First-principles data

aluminium nitride, sulfur–boron complex (S_{N}–B_{Al}), charge 0, spin 1/2, about Cs symmetry, nucleus: Al with 4 N at 1.90 to 1.97 Å, 3.24 Å from the atom with the most spin by HSE06 (remark: this charge is never the stable one; the isotropic part lacks core polarization) => principal ²⁷Al hyperfine coupling of smallest magnitude 90.4 MHz, intermediate-magnitude principal value of the ²⁷Al hyperfine tensor 90.6 MHz, principal ²⁷Al hyperfine coupling of largest magnitude 100 MHz
α-aluminum(III) oxide, silicon–calcium complex (Si_{Al}–Ca_{Al}), charge +2, spin 1, about C1 symmetry, nucleus: Al with 6 O at 1.80 to 2.15 Å, 5.86 Å from the atom with the most spin by HSE06 (remark: the isotropic part lacks core polarization) => principal ²⁷Al hyperfine coupling of smallest magnitude -11.8 MHz, intermediate-magnitude principal value of the ²⁷Al hyperfine tensor -12.4 MHz, principal ²⁷Al hyperfine coupling of largest magnitude -12.7 MHz